First-principles data

According to r²SCAN, orthorhombic Cr1 S3 Th1 (Pnma) has an electrons per atom (filled shells, Cr 3d) of 4.8, a band centre from the valence band top (filled shells, Cr 3d) of -2.18 eV, an electrons per atom (filled shells, Th 6d) of 2.2, an electrons per atom (filled shells, Th 5f) of 0.6, a band centre from the valence band top (filled shells, Th 5f) of -2.97 eV and an electrons per atom (filled shells, S 3p) of 4.6.